First-principles data

With r2SCAN ΔSCF, we obtain for an O atom (neighbours Ga at 1.91 Å (which has 4 O), In at 2.14 Å (5 O), In at 2.25 Å (6 O), In at 2.38 Å (5 O); 2.7 Å from the defect) at an O vacancy holding one H (charge +1; as H on metal; the missing O was bonded to 2 In and 1 Ga; nearest metals Ga at 1.8 Å, In at 2.3 Å, In at 2.4 Å, Ga at 3.3 Å and In at 3.4 Å) in low-density a-InGaZnO4 model with ρ = 5.24 g·cm⁻³ (remark: not checked against measurements; a learned potential made the glass; without the cell's charged background, about 0.2 eV higher per unit of positive charge) a XPS chemical shift ΔE_b of the O 1s level relative to its mean in the defect-free film of 0.17 eV.
Calculations on the band of the rock of CH3 bonded to Si (mixed with the antisymmetric Si-C stretch of CH3 bonded to Si; motion of the slab's own bonds; the 3rd highest in wavenumber of 3 such; 10 modes per cell) on a-SiO2 with OSi(CH3)3 and OH surface densities of 2.1 and 2.1 nm⁻² (1.5 nm² cell) with DFT (PBEsol) (remark: not checked against measurements; one small patch, and a learned potential made the glass; less sure, as it couples to atoms that were held; rough, from few k-points) yield an IR intensity per cell summed over both in-plane directions of 210 km/mol.